monoclinic In2Cu3ScO6 in #12, (010) facet, thickness t = 4.9 Å by PET-MAD-S 1.6 (machine-learned potential) => surface energy 1.1 J/m2
orthorhombic Al2Ga3AsSb4 in #44, (100) facet, thickness t = 4.3 Å by DFT (PBE) (remark: doubtful: it includes the strain energy of another functional's geometry) => surface energy 0.4 J/m2
B2 AlRh in #221, (110) facet, thickness t = 10.6 Å by MACE-MPA-0 (machine-learned potential) => surface energy 1.9 J/m2
galena (PbS), (001) facet, thickness t = 9.0 Å by revTPSS (remark: doubtful: it includes the strain energy of another functional's geometry) => surface energy 0.3 J/m2
orthorhombic Pt2Mo in #71, (001) facet, thickness t = 8.3 Å by PET-OMAD-S (machine-learned potential) => surface energy 2.4 J/m2
trigonal Mo3TaN4 in #164, (10-10) facet, thickness t = 7.4 Å by PET-OMAD-S (machine-learned potential) => surface energy 2.0 J/m2
orthorhombic Mo2WTa3 in #38, (010) facet, thickness t = 6.4 Å by r2SCAN meta-GGA => surface energy 3.6 J/m2
monoclinic NiCo3Pd2O6 in #12, (100) facet, thickness t = 7.1 Å by DFT (PBE) => surface energy 1.0 J/m2
hexagonal InY2 in #194, (10-10) facet, thickness t = 4.6 Å by PET-OMat-S (machine-learned potential) => surface energy 1.0 J/m2
orthorhombic AlPtCo2 in #47, (110) facet, thickness t = 6.4 Å by PET-OMat-S (machine-learned potential) => surface energy 1.5 J/m2
La2SbBi in R-3m, (11-20) surface, 9.2 Å film by DFT (PBE) (remark: doubtful: it includes the strain energy of another functional's geometry) => surface energy 0.9 J/m2
SrCu2S2 in I4/mmm, (101) surface, 10.7 Å film by DFT (PBEsol) => surface energy 0.7 J/m2